Simulation summary

According to PBEsol on r²SCAN geometries, Sn at an Ta site in a-Ni₅₀Ta₅₀ (mean of the per-site values) (remark: the same calculation in r2SCAN missed its lab check; a learned potential made the glass; only 2 sites gave a value; sites were chosen for an easy hop of the host's atom) has a relative activation energy for vacancy hopping vs Ta (barrier difference less binding) of -0.51 eV.

According to r2SCAN meta-GGA, Si on Ta's site in amorphous TaB2 (mean over sites) (remark: not checked against measurements; a learned potential made the glass; only 2 sites gave a value; sites were chosen for an easy hop of the host's atom) has a relative activation energy for vacancy hopping vs Ta (barrier difference less binding) of -1.81 eV.